Computed values

Compound  Space group  Case  Functional  Result
tetragonal BaScCo2O5  P4/nmm, no. 129  -  PBE+U  unit-cell edge length a 5.449 Å; length of lattice vector c 7.397 Å
rhombohedral MgCoTi2O6  R3, no. 146  -  PBE  largest single-site spin moment (m_max) 2.486 μ_B
ZrC  Fm-3m  on the lattice of NbC  PBE  density of states within about 0.2 eV of the Fermi energy 0.134 states/eV per atom
cubic NaCo4Sb12  Im-3, no. 204  -  PET-OMat-S (machine-learned potential)  softest optical mode frequency at q = 0 (negative if unstable) 69.36 cm⁻¹